DFT results

trigonal Sc2AlF9 (P-3m1), -0.8% biaxial strain in the (0001) plane by DFT-PBEsol (remark: without LO-TO splitting) -> highest phonon wavenumber at q = 0 (without LO–TO splitting) 694 1/cm
Mg2Hg2S3Se (R3m) by PET-OMat-S (machine-learned potential) (remark: without LO-TO splitting) -> highest phonon wavenumber at q = 0 (without LO–TO splitting) 343 1/cm
BaZn4La (F-43m) by DFT-PBEsol (remark: without LO-TO splitting) -> highest phonon wavenumber at q = 0 (without LO–TO splitting) 134 1/cm
tetragonal HgCd2S3 (I-4m2) by DFT-PBEsol (remark: without LO-TO splitting) -> highest phonon wavenumber at q = 0 (without LO–TO splitting) 282 1/cm
tetragonal KCu4S3 (P4/mmm) by DFT-PBEsol (remark: without LO-TO splitting) -> highest phonon wavenumber at q = 0 (without LO–TO splitting) 297 1/cm
cubic FePtRhGe (F-43m) by HISS (remark: doubtful: the run may have ended in a false, metastable or unconverged electronic or spin state; without LO-TO splitting) -> highest phonon wavenumber at q = 0 (without LO–TO splitting) 227 1/cm
trigonal ZrTi4VN6 (P3m1) by DFT-PBEsol (remark: without LO-TO splitting) -> highest phonon wavenumber at q = 0 (without LO–TO splitting) 602 1/cm
PbGe3Si8 (P3m1) by PET-OMAD-S (machine-learned potential) (remark: without LO-TO splitting) -> highest phonon wavenumber at q = 0 (without LO–TO splitting) 472 1/cm
3R graphite (carbon), +2% uniaxial strain along [11-20], other dimensions held by rVV10 (remark: without LO-TO splitting) -> highest phonon wavenumber at q = 0 (without LO–TO splitting) 1499 1/cm; vs experiment: unstrained C (diamond, Fd-3m): highest zone-centre phonon = 1332 cm⁻¹ (single crystal, Raman)
L12 titanium trialuminide, -0.5% biaxial strain in the (001) plane by DFT-HSE06 (remark: without LO-TO splitting) -> highest phonon wavenumber at q = 0 (without LO–TO splitting) 359 1/cm
AcGaF6 (R-3m), at 16 GPa by DFT-HSE06 (remark: without LO-TO splitting) -> highest phonon wavenumber at q = 0 (without LO–TO splitting) 663 1/cm
rhombohedral Ce3P4 (R-3m) by DFT-PBEsol (remark: without LO-TO splitting) -> highest phonon wavenumber at q = 0 (without LO–TO splitting) 278 1/cm
trigonal ordered Cd0.75Zn0.25S0.5Te0.5 (P3m1), at 6 GPa by DFT-HSE06 (remark: without LO-TO splitting) -> highest phonon wavenumber at q = 0 (without LO–TO splitting) 341 1/cm
tetragonal Ni2PdGe (P4/mmm) by DFT-HSE06 (remark: without LO-TO splitting) -> highest phonon wavenumber at q = 0 (without LO–TO splitting) 273 1/cm
tetragonal ordered ZnSe0.25Te0.75 (P4/mmm) by DFT-PBEsol (remark: without LO-TO splitting) -> highest phonon wavenumber at q = 0 (without LO–TO splitting) 158 1/cm
RbKZn2P2 (P-3m1) by DFT (LDA) (remark: without LO-TO splitting) -> highest phonon wavenumber at q = 0 (without LO–TO splitting) 346 1/cm
trigonal Cd3Mn3S2Se4 (P-3m1) by DFT-r2SCAN (remark: not the ground state; without LO-TO splitting) -> highest phonon wavenumber at q = 0 (without LO–TO splitting) 264 1/cm
tetragonal K2MgSiS4 (I-42m) by DFT-PBEsol (remark: without LO-TO splitting) -> highest phonon wavenumber at q = 0 (without LO–TO splitting) 504 1/cm
orthorhombic SnCl3Br (Pmn2_1) by HSE06+D3 (remark: without LO-TO splitting) -> highest phonon wavenumber at q = 0 (without LO–TO splitting) 391 1/cm
tetragonal Ir2RhCu (P4mm) by DFT-PBEsol (remark: without LO-TO splitting) -> highest phonon wavenumber at q = 0 (without LO–TO splitting) 247 1/cm
tetragonal ordered Hf1.5Zr0.5Pd (P4mm) by PET-OMat-S (machine-learned potential) (remark: without LO-TO splitting) -> highest phonon wavenumber at q = 0 (without LO–TO splitting) 181 1/cm
rhombohedral ordered K0.5Na0.5SnCl3 (R3) by PET-MAD-S 1.6 (machine-learned potential) (remark: without LO-TO splitting) -> highest phonon wavenumber at q = 0 (without LO–TO splitting) 266 1/cm
monoclinic GaAlSSe2 (Cc), -4.5% biaxial strain in the (001) plane by DFT-r2SCAN (remark: without LO-TO splitting) -> highest phonon wavenumber at q = 0 (without LO–TO splitting) 501 1/cm
tetragonal MgTl2Se4 (P-42m) by DFT-r2SCAN (remark: without LO-TO splitting) -> highest phonon wavenumber at q = 0 (without LO–TO splitting) 289 1/cm
trigonal Ge6SiC (P3m1), +0.75% biaxial strain in the (0001) plane by PET-OMAD-S (machine-learned potential) (remark: without LO-TO splitting) -> highest phonon wavenumber at q = 0 (without LO–TO splitting) 613 1/cm
orthorhombic ordered In0.6Ga0.2Al0.2Sb (Imm2) by DFT-r2SCAN (remark: without LO-TO splitting) -> highest phonon wavenumber at q = 0 (without LO–TO splitting) 313 1/cm
monoclinic ordered Na0.5Li0.5AuF4 (C2/m), +3.6% biaxial strain in the (001) plane, other dimensions held by DFT-HSE06 (remark: without LO-TO splitting) -> highest phonon wavenumber at q = 0 (without LO–TO splitting) 606 1/cm
orthorhombic NbNi3 (Pmmn), +0.8% biaxial strain in the (010) plane by DFT-PBEsol (remark: without LO-TO splitting) -> highest phonon wavenumber at q = 0 (without LO–TO splitting) 267 1/cm
tetragonal ScCu2NiB (P4/mmm) by DFT-PBEsol (remark: without LO-TO splitting) -> highest phonon wavenumber at q = 0 (without LO–TO splitting) 649 1/cm
tetragonal TiNbO4 (I-4m2), +2% uniaxial strain along [001] by DFT-PBEsol (remark: without LO-TO splitting) -> highest phonon wavenumber at q = 0 (without LO–TO splitting) 613 1/cm
Pt5Pd (Cmmm), +4.5% shear strain between [001] and [100] by EAM (force field) (remark: without LO-TO splitting) -> highest phonon wavenumber at q = 0 (without LO–TO splitting) 188 1/cm
RuCo3Al4 (P4/mmm) by HISS (remark: without LO-TO splitting) -> highest phonon wavenumber at q = 0 (without LO–TO splitting) 470 1/cm